First-principles data

Formula & Symmetry & Theory & Calculated band gap [eV] \\
\hline
HgCs$_2$Cl$_2$F$_2$ & I4/mmm, No. 139 & r2SCAN+rVV10 & 2.72 \\
Au$_4$PdLi$_3$ & P4/mmm, No. 123 & DFT (r2SCAN) & 0.00 \\